DFT results

formula & space group & case & method & remark & result \\
\hline
reaction Co(iPr-dad)2(g) + SiCl4(g) → CoSi(s) + 4 CH3CHCH2(g) + 4 HCN(g) + 4 HCl(g) & - & iPr-dad: 1,4-diisopropyl-1,4-diazabutadiene & ωB97M(2) with measured sublimation enthalpies and rev-vdW-DF2's formation energy of the solid & the same calculation in ωB97M-V missed its lab check & Δ$_r$H(298 K) 8.37 eV \\
layer of CHC adsorbed on the molybdenum/silicon-terminated (110) face of tetragonal-phase MoSi$_2$ & - & supercell area of 1.25 nm² & optB88-vdW//rev-vdW-DF2 & not checked against measurements; at best metastable in rev-vdW-DF2; lies above a mixture of thinner and denser layers in rev-vdW-DF2 & mean reaction energy per adsorbate for forming the adlayer from CH$_4$(g) and H$_2$(g), at 7.2 nm⁻² 3.60 eV \\
CNH adsorbed on the Al-terminated RuAl(100) surface & - & - & rev-vdW-DF2 & this method missed its lab check & ΔE$_f$ (vs. CH$_4$(g), NH$_3$(g), H$_2$(g)) 2.01 eV \\
wet-etch reaction in which HF in water breaks the Si-Si bond of silicon modeled as a SiH$_2$(SiH$_3$)-SiH$_3$ cluster & - & no further explicit waters, etchant at 1 mol/L, direct path with no adduct & PBE0-D3(BJ)/SMD//B3LYP-D4 & this method missed its lab check; the change with temperature is unreliable & common logarithm of the transition-state theory (TST) rate per bond per second in 1 molar etchant at 80 °C -15.9 \\
SiCl$_2$ adsorbed on the Si-terminated Mo$_3$Si(110) surface & - & - & r2SCAN+rVV10//rev-vdW-DF2 & the same calculation in rev-vdW-DF2 missed its lab check on binding energies & harmonic-oscillator adsorption free energy at 10 Pa, 200 °C -1.34 eV; harmonic-oscillator adsorption free energy at 10 Pa, 300 °C -1.08 eV; harmonic-oscillator adsorption free energy at 10 Pa, 400 °C -0.82 eV \\
argutite (GeO$_2$) & - & substitutional silicon on the germanium site, lowest-energy structure taken separately for each charge & r²SCAN & not checked against measurements & P$_{min}$ (q = 0), lowest principal value of the elastic dipole tensor P$_{ij}$ (P > 0 for expansion) -10.1 eV; intermediate eigenvalue of the elastic dipole tensor in charge state 0 (positive for lattice expansion) -7.2 eV; maximum eigenvalue of the elastic dipole tensor P$_{ij}$ for q = 0 (positive = expansive) -5.8 eV \\
LaRh3Si2 & P6/mmm & - & r2SCAN + SOC & not checked against measurements; the lattice has imaginary phonons at 295 K in one or more functionals & specific Sharvin conductance, (0001) plane 0.673 ×10¹⁵ S/m²; specific Sharvin conductance, (10-10) plane 0.238 ×10¹⁵ S/m²; specific Sharvin conductance, (11-20) plane 0.239 ×10¹⁵ S/m²; specific Sharvin conductance, (10-11) plane 0.570 ×10¹⁵ S/m²; average Sharvin conductance per unit area over all plane orientations 0.422 ×10¹⁵ S/m² \\
the gas-phase dissociative ionization e⁻ + InH3(NHMe2) → InH3 + HNMe2⁺ + 2 e⁻ & - & - & B2GP-PLYP-D3(BJ)//ωB97X-D3(BJ) & not checked against measurements & thermochemical threshold E$_{th}$(0 K) 9.12 eV \\